Calculated properties

compound & space group & system & theory & remark & result \\
\hline
gas-phase dissociative ionization e⁻ + CuCl(thf) → CuCl + THF⁺ + 2 e⁻ & - & thf: tetrahydrofuran & B2GP-PLYP-D3(BJ)//ωB97X-D3(BJ) & not checked against measurements & thermochemical reaction threshold ΔE(0 K) 10.87 eV \\
orthorhombic Y$_{2}$Ir$_{3}$Si$_{5}$ (yttrium iridium silicide) & Ibam & r2SCAN-optimized geometry with lattice parameters c < a < b & r2SCAN + spin-orbit coupling & - & average Fermi velocity 3.13 ×10⁵ m/s \\
decomposition of *CH$_{3}$CC to *CH$_{3}$C and *C over CsCl-type RuSi(110) with mixed Ru/Si termination & - & - & RPBE//rev-vdW-DF2 & not checked against measurements & ΔE$_{r}$ (each adsorbed species calculated separately) 0.89 eV \\
amorphous InGaZnO$_{4}$ surface with OH at an areal density of 6.9 nm⁻² & - & Cl atom (in ClMoO2; bonded to Mo; accepting an H bond from O) of the adsorbed product of the step O-H* + MoO2Cl2 → O-MoO2Cl* + HCl, surface coverage 0.86 nm⁻² & HSE06 ΔSCF on r2SCAN+rVV10 geometries & its lab check passed, but had no case like this; one small patch, and a learned potential made the glass; the surface is metastable, as it has a lower form; the product may have lower forms & Cl 2p3/2 XPS peak position on a binding-energy scale zeroed at the adsorbate-free surface's vacuum level and calibrated with one measured line 204.46 eV \\
Σ51 (551)[1-10] symmetric tilt grain boundary in CsCl-type NiAl & - & - & r²SCAN & not checked against measurements; the cut leaves faces that lie above the crystal's plain ones; may depend on the cell's size & W$_{sep}$ 2.79 J/m² \\
bare (111) face of copper & - & RuO4 adsorbed on a full inhibitor layer of 1,3-dimethylimidazol-2-ylidene (bound by IMe → C5H7N2* + ½ H2; 3.4 per nm²), less one molecule per cell,, surface cell area 1.48 nm², p = 10 Pa & transition-state theory on optB88-vdW//r2SCAN+rVV10 & not checked against measurements; the inhibitors move aside, over an unknown barrier; with estimated vibrations & log10(equilibrium coverage) of the molecularly adsorbed species at 250 °C, as a fraction of sites and with reactions neglected 0.0 \\
oxygen vacancy near the a-Al$_{2}$O$_{3}$/a-InGaZn$_{4}$O$_{7}$ interface & - & 1.0 Å into the amorphous InGaZn4O7 from interface 1, total charge +2, reaction: H in the O vacancy + H on a nearby anion → the vacancy + H2 & r²SCAN & one path at one site in one model; only H's modes are counted; not checked against measurements & zero-point energy contribution to the forward reaction barrier for hydrogen (¹H) -0.130 eV; zero-point energy correction to the forward activation energy, with deuterium -0.092 eV; ΔE$_{ZPE}$,rev (H) 0.035 eV; change in reverse barrier height due to zero-point energy, D case 0.024 eV; zero-point energy contribution to ΔE of reaction, with hydrogen -0.165 eV; ZPE correction to ΔE$_{rxn}$ with D in place of H -0.116 eV \\
hydroxylated (0001) slab of hexagonal La$_{2}$O$_{3}$ (OH coverage: 10.0 nm⁻²) & - & surface O atom (bonded to 3 La, and to Si of the adsorbate; 0.1 Å below the adsorbate-free surface's top heavy atom) beside the adsorbed product of the step O-H* + SiMe3(NMe2) → O-SiMe3* + HNMe2, surface coverage 0.83 nm⁻² & r2SCAN+rVV10 & one of several forms of this termination; the surface is metastable, as it has a lower form; the product may have lower forms & distance from O to its nearest bonded La neighbour 2.49 Å; distance from O to its farthest bonded La neighbor 2.97 Å; O–Si bond length to the adsorbate 1.62 Å \\
reaction SiN* → N* + Si* on Si-terminated MnP-type RhSi(011) (axes b < a < c) & - & - & harmonic transition-state theory on RPBE//rev-vdW-DF2 & - & log10 k$_{fwd}$ (s⁻¹) at 200 °C 0.6; log10 k$_{fwd}$ (s⁻¹) at 300 °C 2.8; log10 k$_{fwd}$ (s⁻¹) at 400 °C 4.3; log₁₀(k_−1/s⁻¹), reverse step, per site with θ = 1 for each reacting adsorbate, T = 300 °C 8.3 \\
dissociation of adsorbed BH$_{2}$Cl into adsorbed BHCl and H on Ru(0001) & - & - & harmonic transition-state theory on r2SCAN+rVV10//rev-vdW-DF2 & the same calculation in rev-vdW-DF2 missed its lab check on barriers & log10 k$_{fwd}$ (s⁻¹) at 200 °C 12.3; log10 k$_{fwd}$ (s⁻¹) at 300 °C 12.6; log10 k$_{fwd}$ (s⁻¹) at 400 °C 12.7; log₁₀(k_−1/s⁻¹), reverse step, per site with θ = 1 for each reacting adsorbate, T = 300 °C 11.7; log10 of the reactive sticking probability at 300 °C 0.0 \\
3C-SiC & F-43m & Ca on C's site, charge +3, 1 unpaired electron, Ca relaxed off the site, no free-carrier scattering, 1e20 defects/cm³ & HSE06 (partly with r2SCAN force constants) + T-matrix and Boltzmann transport & the same calculation in r2SCAN missed its lab check on dopants that give free carriers; the defect's scattering is probably a little low; leaves out scattering by the defect's spin or reorientation; from a small supercell, whose images affect the defect strongly & mean defect-induced phonon scattering rate at 2 THz 4.8 ns⁻¹; mean defect-induced phonon scattering rate at 3 THz 74 ns⁻¹; mean defect-induced phonon scattering rate at 4 THz 31 ns⁻¹; mean defect-induced phonon scattering rate at 6 THz 150 ns⁻¹; mean defect-induced phonon scattering rate at 8 THz 200 ns⁻¹; mean defect-induced phonon scattering rate at 12 THz 200 ns⁻¹ \\
the Hf vacancy on Hf/Si-terminated CuAl2-type Hf2Si(211) & - & ideal cut, lowest-energy termination & RPBE & the same calculation in r2SCAN missed its lab check on pure metals' adatoms; its lowest form is Si vacancy plus Si on Hf's site; this ideal face wouldn't be stable in equilibrium & migration barrier along [-111] 2.16 eV; activation energy for diffusion along [-111] (formation + migration), stoichiometric crystal at 300 °C 2.71 eV; barrier height for diffusion in the [-111] direction (lowest metastable state on the path taken as zero) 2.00 eV \\
Nb(N(CH$_{3}$)$_{2}$)4(SiH$_{3}$) + HN(CH$_{3}$)$_{2}$ product channel of the gas-phase Nb(N(CH$_{3}$)$_{2}$)5 + SiH$_{4}$ reaction & - & - & ωB97M-V//ωB97X-D3(BJ) & not checked against measurements & enthalpy of reaction at 298 K 51.9 kJ/mol; Gibbs free energy change for the reaction at 100 °C and 1 bar 33.2 kJ/mol; Gibbs free energy change for the reaction at 200 °C and 1 bar 28.6 kJ/mol; Gibbs free energy change for the reaction at 300 °C and 1 bar 24.0 kJ/mol; Gibbs free energy change for the reaction at 400 °C and 1 bar 19.6 kJ/mol \\
an isolated pair of neutral Rh and W atoms & - & lowest electronic state found, classical scattering by the repulsive part of the potential, Rh striking W at rest, by laboratory energy & scalar-relativistic r2SCAN & not checked against measurements & S$_{n}$(E = 156 eV) 341 eV Å²; S$_{n}$(E = 468 eV) 699 eV Å²; S$_{n}$(E = 1560 eV) 1400 eV Å²; S$_{n}$(E = 4679 eV) 2380 eV Å² \\
reaction Ti(CH3CH(CH2)CH3)(N(CH3)2)2Cl* → Ti(CH3C(CH2)CH3)(N(CH3)2)2Cl* + H* on Al-terminated γ-TiAl(110) & - & - & rev-vdW-DF2 & this method missed its lab check; further bonds break past the saddle & intrinsic activation energy of the surface step, from the adsorbed reactant 1.26 eV \\
Hf(MeCp)2Me(OMe) adsorbed on hydroxylated anatase TiO2(001), with 4.7 terminal OH per nm² & - & adsorbed as the whole molecule, 0.39 per square nanometre & r2SCAN+rVV10 & the real surface's reconstruction is left out & distortion energy of the surface on adsorption 0.32 eV; distortion energy of the adsorbate, E$_{dist}$,ads 0.13 eV; interaction energy between the deformed adsorbate and the deformed surface -1.66 eV; adsorption energy contribution from nonlocal vdW correlation -0.58 eV \\
gaseous VCl & - & name: vanadium monochloride & ωB97M-V//ωB97X-D3(BJ) & not checked against measurements; not a one-electron transition, so may not be a spectrum's first strong band & vertical IP 7.48 eV \\
a-In–Ga–Zn–O with cation ratio In:Ga:Zn = 2:2:1 & - & In atom (with a share of the trapped electrons; neighbours O at 2.11, 2.13 and 2.18 Å; nearest metal In at 2.87 Å; 6.32 Å from the defect) at interstitial H (charge -1; as a hydroxyl; nearest metals Ga at 2.6 Å, In at 2.6 Å, Ga at 2.6 Å, In at 2.7 Å and Ga at 3.1 Å) & LAK on r2SCAN geometries & such values missed their lab check, which had only other elements; a learned potential made the glass; it may ionize in a larger cell; metals trap two of the electrons, and in HSE06 such forms are almost never as stable as charge +1 & indium-115 quadrupolar coupling C_Q -301 MHz; electric field gradient asymmetry parameter 0.11 \\
clean (100)-oriented TiC surface & - & reaction SiMe3(NMe2) → C5H14NSi* + H* (by C-H scission; SiMe3(NMe2) = (dimethylamino)trimethylsilane), surface cell area 1.21 nm² & optB88-vdW//r2SCAN+rVV10 & not checked against measurements & reaction energy from the separated reactants to the adsorbed products -0.14 eV \\
a-InGaO (In:Ga = 3:1) & - & O atom (bonded to 2 In and 1 Ga; 3.97 Å from the defect) at interstitial H (charge -1; as H on metal; nearest metals In at 1.8 Å, In at 2.1 Å, In at 3.1 Å, In at 3.5 Å and In at 3.7 Å) & r²SCAN & not checked against measurements; a learned potential made the glass; usually not the lowest form at this charge; without the cell's charged background, about 0.2 eV higher per unit of positive charge; with the core hole its sign may differ & initial-state contribution to the O 1s binding energy shift from the average over O atoms in the defect-free film -0.17 eV; O 1s binding energy shift in the initial-state approximation, relative to the same atom without the defect -0.01 eV \\
aqueous ligand substitution [WO$_{3}$(OH)]⁻ + C$_{6}$H$_{8}$O$_{7}$ → [WO$_{2}$(C$_{6}$H$_{6}$O$_{7}$)(OH)]⁻ + H$_{2}$O & - & ligand, in any protonation state: citrate & ωB97M-V/C-PCM//B3LYP-D4 with no outer waters & not checked against measurements, and ωB97M-V/SMD's mean absolute error on binding constants is 8.1 log units & base-10 logarithm of the equilibrium constant at 25 °C 11.5 \\
amorphous SiO2 with 4.1 OH per nm² & - & Mo(CO)6 adsorbed on a full inhibitor layer of pivalic acid (bound by tBuCOOH + OH* → C5H9O2* + H2O; 2.8 per nm²), less one molecule per cell,, 1.45 nm² cell & r2SCAN+rVV10 & one patch of a glass that a learned potential made; the slab has a lower form & closest O···H contact, O of the molecule to H of the surface 2.53 Å; precursor Mo height above the top non-hydrogen atom of the undisturbed layer -0.5 Å; net Bader charge of the adsorbed molecule -0.02 e \\
tetragonal intermetallic CuAl$_{2}$ & I4/mcm & Br bound to the Cu vacancy, Br surrounded by 6 Al and 2 Cu, one Al transferred from the Al to the Cu sublattice, including the cost of creating the vacancy, Br from HBr decomposition with H$_{2}$ evolution, removed Cu relative to the pure element & r²SCAN & not checked against measurements & E$_{sol}$ (no ZPE) 3.07 eV; dissolution energy including zero-point vibrational energy 3.07 eV \\
gas-phase dissociative ionization e⁻ + AlCl2(NHMe) → AlCl2 + NHMe⁺ (rearranged) + 2 e⁻ & - & - & r2SCAN-D4//ωB97X-D3(BJ) & not checked against measurements & thermochemical reaction threshold ΔE(0 K) 10.16 eV \\
(20-23)[1-210] symmetric tilt grain boundary of hcp Zr & - & - & r²SCAN & - & smallest distance between two Zr atoms 2.79 Å \\
SiGe (F-43m) with Al on 3.7% of the Si sites (8.7×10²⁰ cm⁻³) & - & ordered alloy, periodic array of neutral dopants, at the undoped r2SCAN lattice, site symmetry -43m & r²SCAN & not checked against measurements & average Al nearest-neighbor distance 2.434 Å; distance of Al from the ideal lattice position 0.00 Å; average first-nearest-neighbor (1NN) distance at the host site prior to substitution 2.402 Å \\
N on O's site in amorphous In-Ga oxide (In:Ga = 1:2) & - & at an O site originally bonded to Ga at 1.87 Å, Ga at 1.88 Å, Ga at 2.04 Å & HSE06 (relaxed in HSE06) & a learned potential made the glass; not checked against measurements, and a related check on crystals missed; one site in one model & O-vacancy filling reaction energy vs. ½N$_{2}$ (q$_{empty}$ = 0, q$_{filled}$ = -1, E$_{F}$ at CBM, favorable below zero) -0.82 eV; O-vacancy filling reaction energy vs. ½N$_{2}$ (q$_{empty}$ = +2, q$_{filled}$ = -1, E$_{F}$ at CBM, favorable below zero) -0.59 eV \\
Rh single atom on pristine 1T-phase HfSe$_{2}$ monolayer, free-standing & - & - & rev-vdW-DF2 on r2SCAN+rVV10 geometries & the same calculation in r2SCAN+rVV10 missed its lab check; may not be converged & energy of the transition state for crossing the sheet, with the free atom as zero -3.27 eV \\
cyclo-C(CH$_{3}$)CH$_{2}$CH$_{2}$CHCHCH adsorbed on Mo(110) & - & - & detailed balance with unit sticking on r2SCAN+rVV10//rev-vdW-DF2 & the same calculation in rev-vdW-DF2 missed its lab check on binding energies & log₁₀ of the desorption rate coefficient in s⁻¹ at 200 °C -13.0; log₁₀ of the desorption rate coefficient in s⁻¹ at 300 °C -7.5; log₁₀ of the desorption rate coefficient in s⁻¹ at 400 °C -3.6 \\
hafnon (HfSiO$_{4}$) & - & interstitial B (B$_\text{i}$) diffusion, path: the lowest for long-range travel along one line, charge -1 & PBEsol & not checked against measurements & migration barrier E$_{m}$ 1.06 eV \\
an adlayer of atomic Co on Co(0001) & - & 0.85 nm² cell & rev-vdW-DF2 & not checked against measurements; lies above a mixture of thinner and denser layers in rev-vdW-DF2 & average formation energy per adsorbate with respect to solid Co, 4.7 adsorbates/nm² 0.74 eV; average formation energy per adsorbate with respect to solid Co, 7.1 adsorbates/nm² 0.60 eV; average formation energy per adsorbate with respect to solid Co, 9.4 adsorbates/nm² 0.47 eV; average formation energy per adsorbate with respect to solid Co, 11.8 adsorbates/nm² 0.40 eV; average formation energy per adsorbate with respect to solid Co, 14.1 adsorbates/nm² 0.27 eV; average formation energy per adsorbate with respect to solid Co, 16.5 adsorbates/nm² 0.17 eV \\
β-Si$_{3}$N$_{4}$(0001) with mixed NH$_{2}$ (6.0 per nm²) and NH (6.0 per nm²) termination & - & reaction N-H* + N-Si(SiCl3)Cl2* → (N)2Si(SiCl3)Cl* + HCl (later ligand exchange; following N-H* + Si2Cl6 → N-Si(SiCl3)Cl2* + HCl; the grafted Si is bonded to one NH of the surface; SiCl3 = trichlorosilyl), 1.50 nm² supercell & ωB97M-V//r2SCAN+rVV10 & not checked against measurements; may be largely strain; other bonds change too & reaction energy with products at infinite separation 1.78 eV; ΔE$_{r}$ to the adsorbed product state, prior to desorption 0.76 eV; energy needed to release the adsorbed product into the gas phase 1.01 eV \\